Calculated properties

Cd₂SeTe (P4/nmm), (100) face, 6.2 Å slab | PET-MAD-S 1.6 (machine-learned potential) | surface energy γ: 0.53 J/m2
Y₃CoTe (P2₁/m), (110) face, 3.5 Å slab | DFT (r2SCAN) (remark: doubtful: it includes the strain energy of another functional's geometry) | surface energy γ: 1.00 J/m2
V₂Pt (Fmmm) | DFT (PBEsol) (remark: doubtful: it relaxed to a cell whose proportions differ from the given one's by over 8%) | bulk modulus K: 245 GPa
NbW₃S₇Se (Cm), sheet, 2 layers thick | r2SCAN+D3(BJ) | cleavage energy: 0.50 J/m2